Computed values

The reaction [C5H7O2]* + HfCp2Me2 → Me* + [C5H7O2]Hf(C5H5)2Me (HfCp2Me2 = bis(cyclopentadienyl)dimethylhafnium) at a full inhibitor layer of acetylacetone (enol) (bound by Hacac + NH2* → C5H7O2* + NH3; 3.4 per nm²), less one molecule per cell, on a-Si3N4 with an areal density of 4.3 per nm² for NH2 and 4.3 per nm² for NH (surface cell area 1.16 nm², p = 10 Pa) was studied in transition-state theory on rev-vdW-DF2//r2SCAN+rVV10 (remark: not checked against measurements; from a constrained structure, not a true saddle; its edge-sharing tetrahedra may be unusually reactive; one patch of a glass that a learned potential made; the slab has a lower form; with estimated vibrations), where its decadic logarithm of the rate coefficient in s⁻¹ for reaction out of the adsorbed state at 250 °C equals -30.8.
The reaction [C4H9O3P]H* + Ru(EtCp)2 → [C4H9O3P]Ru(EtCp)* + EtCpH (Ru(EtCp)2 = bis(ethylcyclopentadienyl)ruthenium) at a full inhibitor layer of butylphosphonic acid (bound by BuPO3H2 + OH* → PC4H10O3* + H2O; 3.3 per nm²), less one molecule per cell, on amorphous HfO2 surface with an OH density of 6.7 nm⁻² (surface cell area 1.19 nm², p = 10 Pa) was studied in transition-state theory on ωB97M-V//r2SCAN+rVV10 (remark: not checked against measurements; from a constrained structure, not a true saddle; one patch of a glass that a learned potential made; with estimated vibrations), where its decadic logarithm of the rate coefficient in s⁻¹ for reaction out of the adsorbed state at 250 °C equals -17.7.
The reaction [C5H9O2]* + Hf(NMe2)4 → NMe2* + [C5H9O2]Hf(NMe2)3 (Hf(NMe2)4 = tetrakis(dimethylamido)hafnium) at a full inhibitor layer of pivalic acid (bound by tBuCOOH + OH* → C5H9O2* + H2O; 2.8 per nm²), less one molecule per cell, on amorphous SiO2 with 4.1 OH per nm² (1.45 nm² cell, gas at 10 Pa) was studied in transition-state theory on HSE06-D3(BJ)//r2SCAN+rVV10 (remark: not checked against measurements; an unconfirmed saddle; one patch of a glass that a learned potential made; the slab has a lower form; with estimated vibrations), where its decadic logarithm of the rate coefficient in s⁻¹ for reaction out of the adsorbed state at 250 °C equals -4.3.